DFT results

formula & case & method & remark & Ga 2p core-level binding energy shift relative to the Ga average in the defect-free film [eV] \\
\hline
amorphous-phase InGaZnO$_4$ & Ga atom (with a share of the trapped electrons; neighbours O at 1.92, 1.94 and 1.94 Å; nearest metal Zn at 2.48 Å; 3.1 Å from the defect) at interstitial H (charge -1; as a hydroxyl; nearest metals Ga at 2.4 Å, Ga at 2.5 Å, Zn at 2.8 Å, Ga at 2.9 Å and Ga at 3.1 Å) & HSE06 ΔSCF on r²SCAN geometries & not checked against measurements; a learned potential made the glass; metals trap two of the electrons, and in HSE06 such forms are almost never as stable as charge +1; without the cell's charged background, about 0.2 eV higher per unit of positive charge & -0.65 \\